Simulation summary

Task: estimate the DFT (PBEsol) result for scandium disilicide [P6/mmm, #191].
Answer: DOS near E_F (about ±0.2 eV) 0.569 states/eV per atom, average band velocity magnitude at E_F 6.246 10⁵ m/s, Drude plasma energy ħω_p averaged over directions 6.593 eV, ab-plane unscreened plasma frequency 7.077 eV, c-axis unscreened plasma energy 5.497 eV and direction-averaged ρλ 8.147 10⁻¹⁶ Ω m²

Task: estimate the DFT-LDA result for MgYPdAu [F-43m].
Answer: DOS near E_F (about ±0.2 eV) 0.583 states/eV per atom and average band velocity magnitude at E_F 6.642 10⁵ m/s

Task: estimate the HSE06 hybrid DFT result for V3Fe [Pm-3n] (-2.25% biaxial strain in the (001) plane).
Answer: DOS near E_F (about ±0.2 eV) 0.544 states/eV per atom, energy relative to the unstrained structure 21.50 meV per atom and mean in-plane stress (negative in compression) -13.10 GPa

Q: What does r2SCAN meta-GGA give for HfZrSnC [P-3m1, #164]?
A: The DOS near E_F (about ±0.2 eV) is 0.364 states/eV per atom.